Calculated properties

At the DFT (r2SCAN) level, an In atom (bonded to 5 O; 3.28 Å from the defect) at an O vacancy holding one H (charge +1; as H on metal; the missing O was bonded to 4 In; nearest metals In at 2.0 Å, In at 2.2 Å, In at 2.4 Å, In at 2.6 Å and In at 3.3 Å) in amorphous In-Ga-O with In:Ga = 3:1 (remark: such values missed their lab check, which had only other elements; a learned potential made the glass) shows a quadrupole coupling C_Q of ¹¹⁵In of -291 MHz and a field-gradient asymmetry η of 0.51. According to r²SCAN+rVV10, the reaction Si-C + HCl → Si-Cl + H-C of one molecule with one Si-C bond in hydrogenated amorphous silicon carbonitride (a-SiCN:H, 21 at.% H, Si46N32C26H28 cell) (at one 1.96 Å bond picked for a low transition state and as typical, with the attacked Si bonded to 2 N and 2 C, and the leaving C to 1 H and 3 Si at angles of 106°, 114° and 120° to the bond, before the molecule comes) (remark: the glass is a bond-switching model) has a Bader charge of the attacked Si of 2.86 e and a Bader charge of the leaving C of -1.97 e. According to LAK on r²SCAN geometries, an H atom (of a hydroxyl; nearest O at 1.008 and 1.56 Å; its O has Ga at 1.83 Å (which has 4 O), Zn at 2.01 Å (5 O)) at interstitial H (charge +1; as a hydroxyl; nearest metals Ga at 2.3 Å, Ga at 2.4 Å, Zn at 2.5 Å, Zn at 2.6 Å and Ga at 3.1 Å) in amorphous In-Ga-Zn-O (In:Ga:Zn = 1:4:1) (remark: such values missed their lab check, which had only other elements; a learned potential made the glass) has a quadrupole coupling C_Q of ²H of 0.165 MHz and a field-gradient asymmetry η of 0.19. According to RPBE//rev-vdW-DF2, atomically adsorbed hydrogen on the Si termination of tetragonal WSi2(112) after preadsorption of 7.2 Si atoms per nm² (1.24 nm² cell) (remark: the same calculation in rev-vdW-DF2 missed its lab check on clean surfaces; the surface itself rearranges; an adsorbed state may be short-lived) has a formation energy (against H2(g)) of -0.31 eV and a change in adsorption energy from the clean surface (positive if weaker) of 0.21 eV. According to HSE06 ΔSCF on r²SCAN+rVV10 geometries, a C atom (bonded to H, 2 C and Ru, and to Hf of the surface) of intact adsorbed Ru(EtCp)2 on fluorine-terminated m-HfO2(001) with a bridging F density of 7.6 nm⁻² (coverage 0.95 per nm²) (remark: its lab check passed, but had no case like this; one of several forms of this termination; the surface is metastable, as it has a lower form) has a core-level C 1s binding energy (from the vacuum level of the adsorbate-free surface, calibrated to one measured line) of 289.86 eV. At the DD-PBE0 on HSE06 geometries level, Al on Mg's site next to interstitial H in MgO [Fm-3m] (charge +1, spin 1/2, about Cs symmetry, nucleus: Mg with 1 H at 1.84 Å and 6 O at 2.03 to 2.43 Å, 1.84 Å from the atom with the most spin) (remark: this charge is never the stable one; the isotropic part lacks core polarization) shows an isotropic ²⁵Mg hyperfine coupling a of -0.54 MHz and an axial ²⁵Mg hyperfine coupling b (A∥ = a + 2b) of -0.98 MHz. According to r²SCAN ΔSCF on r²SCAN+rVV10 geometries, an F atom (in F3S; bonded to S; F-S 1.59 Å) of reacted SF4 (split into CH3F3S (with CH3 from the slab, with no bond to the surface) and F (on Si)) on α-cristobalite SiO2(101) with 2.4 OSiMe3 and 2.4 OH per nm² (coverage 0.61 per nm²) (remark: its lab check passed, but had no case like this; one of several forms of this termination; other products may be lower) has a core-level F 1s binding energy (from the vacuum level of the adsorbate-free surface, calibrated to one measured line) of 692.40 eV. According to HISS + transition-state theory with a kT/h prefactor, V_O near the a-SiO2/β-Ga2O3(-201) interface (2.9 Å into the β-Ga2O3 from interface 1, total charge 0, reaction: the O vacancy + H2 → 2 H on its cations) (remark: one path at one site in one model; not checked against measurements) has a log10 of the zero-point-corrected forward rate per second (at 125 °C) of 7.2, a log10 of the zero-point-corrected forward rate per second (at 400 °C) of 9.8, a log10 of the zero-point-corrected reverse rate per second (at 125 °C) of -8.6 and a log10 of the zero-point-corrected reverse rate per second (at 400 °C) of 0.4. According to r²SCAN+rVV10, the reaction La(NMe2)3* → La vacancy + La(NMe2)3(g) at a top La atom (originally bonded to 8 Cl) on (10-10) facet of LaCl3 (1.96 nm² cell) (remark: not checked against measurements; a state may be metastable) has a desorption energy of the etch product of 4.38 eV. At the r²SCAN on HSE06 geometries level, La incorporated on the Al sublattice next to a native O interstitial in α-Al2O3 (charge +1, spin 1/2, about C1 symmetry, nucleus: O with 3 Al at 1.81 to 1.93 Å and 1 La at 2.16 Å, 2.4 Å from the atom with the most spin) (remark: in a test radical the isotropic part was over 25% off the all-electron value) shows an isotropic ¹⁷O hyperfine coupling a of -5.34 MHz and an axial ¹⁷O hyperfine coupling b (A∥ = a + 2b) of -5.28 MHz. According to ωB97X-D3(BJ), gaseous LaCl2(NHtBu) (name: (tert-butylamido)dichlorolanthanum) has a zero-point energy of 3.798 eV. According to r²SCAN ΔSCF on r²SCAN+rVV10 geometries, an O atom (in C3NiO3; bonded to C; O-C 1.13 Å) of the adsorbed product of the step Ni(CO)4 → Ni(CO)3* + CO* on bare Pt(111) (coverage 0.94 per nm²) (remark: not checked against measurements; the program warned about the relaxation's electronic state; the product may have lower forms) has an initial-state part of the O 1s shift (relative to O bonded to C in gaseous Ni(CO)4, after adding the adsorbate-free surface's work function) of 0.59 eV. According to HSE06 on r²SCAN geometries, an O atom (bonded to 2 In and 2 Ga; 2.88 Å from the defect) at interstitial H (charge +1; as a hydroxyl; nearest metals In at 2.5 Å, In at 2.6 Å, In at 2.6 Å, In at 2.7 Å and Ga at 2.8 Å) in amorphous In-Ga-Zn-O (In:Ga:Zn = 4:1:1) (remark: such values missed their lab check; a learned potential made the glass) has a quadrupole coupling C_Q of ¹⁷O of 1.15 MHz. According to DFT (r2SCAN), an O atom (bonded to 2 Ga and 1 Zn; 2.82 Å from the defect) at an O vacancy holding one H (charge -1; as H on metal; the missing O was bonded to 1 Ga and 2 Zn; nearest metals Ga at 1.7 Å, Zn at 2.0 Å, Zn at 2.3 Å, Zn at 2.8 Å and Ga at 3.6 Å) in amorphous Ga-Zn-O with Ga:Zn = 1:1 (remark: such values missed their lab check; a learned potential made the glass; it may ionize in a larger cell; metals trap two of the electrons) has a quadrupole coupling C_Q of ¹⁷O of 4.97 MHz and a field-gradient asymmetry η of 0.89. According to r²SCAN-D4/SMD//B3LYP-D4, the aqueous cleavage of the Si-Sb bond of SiF3-SbH2 (a cluster model of antimony-doped silicon) by water (3 further explicit waters, in pure water, associative path) (remark: this method missed its lab check; the change with temperature is unreliable) has a log10 of the Eyring rate per bond in s⁻¹ (80 °C, in pure water) of 3.5 and a log10 of the Eyring rate per bond in s⁻¹ (160 °C, in pure water) of 3.9. According to LAK on r²SCAN geometries, a Ga atom (neighbours O at 1.82, 1.83 and 1.85 Å; H at 1.59 Å; nearest metal Zn at 2.86 Å; 1.59 Å from the defect) at an O vacancy with one H 2.5 Å away (charge -1; as H on metal; the missing O was bonded to 1 In and 2 Zn; the metals nearest to the vacant site are Zn at 1.2 Å, In at 1.9 Å, Zn at 2.8 Å, Ga at 3.1 Å and Ga at 3.4 Å) in amorphous InGaZnO4 with a low mass density of 5.24 g cm⁻³ (remark: such values missed their lab check; a learned potential made the glass; metals trap two of the electrons, and in HSE06 such forms are almost never as stable as charge +1) has a quadrupole coupling C_Q of ⁷¹Ga of 4.8 MHz and a field-gradient asymmetry η of 0.20. At the LDA on r²SCAN+rVV10 geometries level, a freestanding anatase (I41/amd) TiO2 (101) slab with 6 cation layers (2×1 cell, bare, doped with 1 La for Ti and 1 F for O per 39 Å² cell, dopants in the second cation layer) (remark: the same calculation in r2SCAN+rVV10 missed its lab check) shows a segregation energy from the film's middle (negative if favorable) of -0.160 eV per La. At the ωB97M-V/SMD//B3LYP-D4 level, the wet-etch step in which aqueous OH⁻ breaks the Sc-O bond of the Sc2O3 cluster model Sc(OH)2(H2O)-OSc(OH)2(H2O) (3 further explicit waters, etchant at 1 mol/L, hydrolysis) (remark: this method missed its lab check; a lower path may exist; the metal has fewer neighbors than in many solids, so may react far more easily than its film; the metal may hold too few waters; ωB97M-V's barriers on metals are below measured ones; forms with a further bridge, which can be much lower, were left out) shows a gas-phase electronic part of the Gibbs energy barrier at 25 °C of 90.9 kJ/mol, a continuum solvation part of the Gibbs energy barrier at 25 °C of -44.8 kJ/mol, a zero-point part of the Gibbs energy barrier at 25 °C of -5.2 kJ/mol, a thermal enthalpy part of the Gibbs energy barrier at 25 °C of 0.6 kJ/mol and an entropic (-TΔS) part of the Gibbs energy barrier at 25 °C of -1.1 kJ/mol. According to PBEsol on HSE06 geometries, Sr incorporated on the Hf sublattice in ordered Hf0.5Zr0.5O2 [Pc] (polar orthorhombic phase, Hf and Zr in alternate (001) planes, charge -1, spin 1/2, about C1 symmetry, nucleus: Zr with 7 O at 2.01 to 2.35 Å, 2.1 Å from the atom with the most spin) (remark: this charge is never the stable one) has a quadrupole coupling eQVzz/h of ⁹¹Zr of -12.5 MHz and a net spin on the atom (in its Voronoi cell) of -0.008 electrons. At the PBEsol at r²SCAN's lattice level, F incorporated on the N sublattice next to In incorporated on the Ga sublattice in GaN (charge +2, Cs symmetry, atom: the defect's F, with 3 Ga and 1 In as neighbours) shows a single-atom (Einstein) wavenumber (stiffest axis, with all other atoms held, 72-site cell, one k-point) of 287 cm-1. At the RPBE on r²SCAN geometries level, interstitial Nb in amorphous Ta75Si25 (relaxed from the largest voids, mean over sites) (remark: not checked against measurements; a learned potential made the glass) shows a solution energy (against bulk Nb) of 1.25 eV. At the rev-vdW-DF2 level, CH3 on Se's site in free-standing monolayer 2H-MoSe2 (remark: the same atoms are lower as another defect; such values missed their lab check) shows a transition level above valence band (+1/0) of 0.85 eV, a transition level below conduction band (+1/0) of 0.65 eV, a transition level relative to the vacuum level (+1/0) of -4.69 eV, a transition level above valence band (0/-1) of 1.65 eV, a transition level below conduction band (0/-1) of -0.16 eV and a transition level relative to the vacuum level (0/-1) of -3.88 eV. According to DD-PBE0 on HSE06 geometries, S on N's site next to a vacancy of N in wurtzite AlN [P63mc] (charge -1, spin 1/2, about C1 symmetry, nucleus: S with 4 Al at 2.21 to 2.33 Å, part of the defect, 3.46 Å from the atom with the most spin) has a net spin on the atom (in its Voronoi cell) of 0.012 electrons. At the r²SCAN on r²SCAN+rVV10 geometries level, a surface N atom (bonded to 5 Ti, and to Si of the adsorbate; level with the adsorbate-free surface's top heavy atom) beside the adsorbed product of the step SiH3* → SiH2* + H* (earlier: SiH3(NiPr2) dissociates at its bond to NiPr2) on clean TiN(100) slab (coverage 0.86 per nm²) (remark: the product may have lower forms) shows a Bader charge of N (ground state) of -2.03 e and a Bader charge of N (with the core hole, counting its charge) of -1.65 e. According to DFT (r2SCAN), a Ga atom (bonded to 4 O; 3.57 Å from the defect) at an O vacancy holding two H (charge +2; as one H on metal and a hydroxyl; the missing O was bonded to 2 Ga and 2 Zn; nearest metals Ga at 1.7 Å, Ga at 2.3 Å, Zn at 2.4 Å, Zn at 2.5 Å and Ga at 3.5 Å) in amorphous Ga-Zn-O with Ga:Zn = 2:1 (remark: not checked against measurements; a learned potential made the glass; without the cell's charged background, about 0.2 eV higher per unit of positive charge; with the core hole its sign may differ) has an initial-state Ga 1s binding-energy shift (relative to its element's mean in the defect-free film) of 0.65 eV and an initial-state Ga 1s binding-energy shift (relative to the same atom without the defect) of 0.08 eV. At the r²SCAN+rVV10 level, rock salt-type ZnO:Mn (16.7% of cations) (stress-free, one quasi-random Zn40Mn8O48 cell) shows an effective coordination number of Zn of 6.0, a mean bond length of Zn of 2.133 Å, an effective coordination number of Mn of 6.0, a mean bond length of Mn of 2.177 Å, an effective coordination number of O of 6.0 and a mean bond length of O of 2.140 Å. According to r²SCAN+rVV10, Al(100) slab, initially bare, with N surface coverage of 0.8 atoms per square nanometre (1.27 nm² cell) (remark: a rebuilt layer, which a real surface needn't reach) has a mean Bader charge (added N bonded to 4 Al, with at least one of those over 0.6 Å above it) of -2.58 e and a mean N-Al bond length (added N bonded to 4 Al, with at least one of those over 0.6 Å above it) of 1.870 Å. According to LAK on r²SCAN geometries, an O atom (bonded to 1 In, 1 Ga and 2 Zn at 1.94 to 2.27 Å) in amorphous In-Ga-Zn-O (In:Ga:Zn = 2:1:3) (defect-free, quenched sample 6) (remark: such values missed their lab check; a learned potential made the glass; the sign means little, as η is near 1) has a quadrupole coupling C_Q of ¹⁷O of 1.92 MHz. According to harmonic transition-state theory on rev-vdW-DF2, the reaction Co(CO)4* → Co(CO)3* + CO* on Si-terminated CoSi2(111) precovered with 5.4 Co per nm² (1.12 nm² cell) (remark: this method missed its lab check on clean surfaces' barriers; the program warned about an electronic state; no saddle, as the path falls straight to the products; may be too fast, as any rise to the separated fragments isn't counted) has a log10 of the reaction probability per collision from the gas (300 °C) of 0.0. According to PBEsol ΔSCF on r²SCAN+rVV10 geometries, a surface Ti atom (bonded to 8 Si, and to Si of the adsorbate; level with the adsorbate-free surface's top heavy atom; one of 2 alike) beside reacted SiI4 (split into Si (on Si and Ti) and 4 × I (on Ti)) on pristine C54 TiSi2(001) (coverage 0.64 per nm²) (remark: its lab check passed, but had no case like this; the thin slab distorts; the surface is metastable, as it has a lower form; its calibration, in a metal, may not carry over; other products may be lower) has a core-level Ti 2p3/2 binding energy (from the Fermi level, calibrated to one measured line) of 453.88 eV. According to r²SCAN+rVV10, the band of the antisymmetric C-H stretch of CH2 bonded to C and N (the higher in wavenumber of 2 such; one mode per cell) at the reacting site after the step Hf(NEtMe)4 → Hf(NEtMe)3* + NEtMe* on clean p(2×2)-reconstructed Si(100) surface with asymmetric dimers (1.2 nm² cell) (remark: not checked against measurements; the product may have lower forms) has an infrared intensity (per cell, field normal to the surface) of 0.0 km/mol. According to binary-encounter-Bethe (BEB) theory on Hartree-Fock orbitals with an ωB97M-V threshold, gaseous In(OEt)3 (name: triethoxoindium) (remark: not checked against measurements) has a total electron-impact ionization cross section at 10 eV of 0.148 Å², a total electron-impact ionization cross section at 12 eV of 1.01 Å² and a total electron-impact ionization cross section at 15 eV of 2.84 Å².